Computed values

1. Mg4ZnCdO6 [Pm]: DFT (PBEsol) mean atomic volume 10 Å3/atom
2. V$_3$W$_6$Cr$_2$ [C2/m, no. 12]: DFT (PBEsol) mean atomic volume 14 Å3/atom
3. MgCdIr$_2$Rh$_2$Al$_2$ [P-4m2, no. 115]: PET-OMat-S (machine-learned potential) mean atomic volume 15 Å3/atom
4. Zn2GaPN4 [I-4]: DFT (PBEsol) mean atomic volume 11 Å3/atom
5. Fe$_2$Al [I4/mmm, no. 139]: DFT (PBEsol) (remark: doubtful: it relaxed to a cell whose proportions differ from the given one's by over 8%) mean atomic volume 12 Å3/atom
6. Cu$_{12}$InGaSn$_2$ [P-6m2, no. 187]: DFT (r2SCAN) mean atomic volume 14 Å3/atom
7. Cs$_2$AgAuCl$_2$F$_4$ [Fmmm, no. 69]: DFT (r2SCAN) mean atomic volume 23 Å3/atom
8. Cd$_3$Zn$_2$TeSe$_4$ [Cm, no. 8]: DFT (PBEsol) mean atomic volume 27 Å3/atom
9. HfZrAg [P4/mmm]: MACE-MPA-0 (machine-learned potential) mean atomic volume 21 Å3/atom
10. ZrRhCuSi$_2$ [I-4m2, no. 119]: DFT (PBEsol) mean atomic volume 15 Å3/atom
11. BaIrAlO$_6$ [P312, no. 149]: MACE-MPA-0+D3(BJ) (machine-learned potential) mean atomic volume 15 Å3/atom
12. MgCd5Te6 [Cm]: hybrid DFT (HSE06) mean atomic volume 35 Å3/atom